Crystal  Symmetry  System  Method  Remark  Result
ZnTe  F-43m  Na on Zn's site at the coherent twin boundary on (111), a rotation twin, charge -1  PBEsol on r²SCAN geometries  not checked against measurements  dopant segregation energy at the site closest to the fault plane, taken from the side of the polar fault with the lower dopant energy, negative values meaning segregation is favored -0.021 eV; minimum segregation energy over sites near the planar fault, for the side of the polar fault on which the defect has the lower energy, negative if bound to the fault -0.025 eV
Pt  Fm-3m  Sb on Pt's site at the intrinsic stacking fault on (111)  PBEsol on r²SCAN geometries  not checked against measurements  ΔE_seg (site adjacent to the fault plane, nearest position, negative = segregation favored) -0.206 eV
indium phosphide InP  No. 216  Si solute atom at an In lattice site, coherent TB on (111),, rotation-type twin, total supercell charge +1  PBEsol on rescaled r²SCAN geometries (VASP)  not checked against measurements; uncertain by about 0.005 eV from the potential step across the fault  dopant segregation energy at the site closest to the fault plane, taken from the side of the polar fault with the lower dopant energy, negative values meaning segregation is favored 0.031 eV; minimum segregation energy over sites near the planar fault, for the side of the polar fault on which the defect has the lower energy, negative if bound to the fault -0.013 eV
Au  No. 225  Re_Au at the ISF on the (111) plane  PBEsol on r²SCAN geometries  not checked against measurements; this method finds another magnetic state  ΔE_seg (site adjacent to the fault plane, nearest position, negative = segregation favored) 0.132 eV; E_seg at the most stable site near the fault, negative for binding 0.005 eV